Simulation summary

| Formula | Space group | Case | Theory | Remark | Na binding energy (one added atom) [eV] |
|---|---|---|---|---|---|
| ZnMoN2 | P63mc | interstitial Na | r²SCAN | with the framework broken | -3.45 |
| inverse spinel MgGa2O4 | Imma | interstitial Na | r²SCAN | may include the filling of a band, with the framework broken | -3.11 |